Calculated properties

According to RPA@r2SCAN, WMoS2Se2 [Cm] has an energy relative to the composition-weighted average of MoSSe and WSSe in their Cm forms of -2.93 meV atom⁻¹.

According to HSE06, Lu3AcO4Se2 [Cm] has a calculated band gap of 2.85 eV.

At the LAK level, FeB-type titanium monosilicide [Pnma] (biaxial ε_∥ = +1%, (001) plane) shows a density of states N(E) averaged over approximately E_F ± 0.2 eV of 0.270 states/eV per atom.

At the WC level, SrVF6 [R-3m] (remark: doubtful: it includes the strain energy of another functional's geometry) shows a heat of formation of -3.22 eV per atom.

At the r2SCAN level, AuCa2O2Cl [R-3m] shows an electron band mass of 0.58 m_0.

According to r2SCAN+D3(BJ), lutetium orthoniobate [Cmcm] has a V/N of 15.3 Å³ per atom.

According to HSEsol+SOC, Ga3Al4P6Sb [R3m] (remark: doubtful: the gap is so narrow that the bands may be crossed or inverted) has a calculated band gap of 0.14 eV.

According to PBEsol, Sr2ZrTiN4 [P4mm] (remark: doubtful) has an electron band mass of 0.27 m_0.